{"formula": "Cu(iPr-amd) + O → Cu(CH3CH(CH3)NC(CH2)NCH(CH3)CH3) + OH in the gas phase", "case": "iPr-amd: N,N'-diisopropylacetamidinate", "xc": "ωB97X-D3(BJ)", "first product's Hirshfeld charge on copper [e]": 0.37, "O-H distance (new bond, second product) [angstrom]": 0.98, "Mayer bond order between the newly bonded O and H atoms in the second product": 0.99, "charge on the oxygen centre in the second product by Hirshfeld partitioning [e]": -0.17}